zinc-blende Si0.5Ge0.5, Au_Si center, an ordered alloy, charge 0, spin 1/2, about Cs symmetry, nucleus: Si with 4 Ge at 2.39 to 2.40 Å, 4.64 Å from the atom with the most spin, mean of 2 alike by HSE (remark: not the lowest state that a search found; the ground state is unsure; sensitive to the k-mesh; rough, as it's sensitive to the k-mesh; the isotropic part lacks core polarization) → A_iso(²⁹Si) -13.8 MHz, A_dip(²⁹Si) (A∥ = A_iso + 2A_dip) -3.12 MHz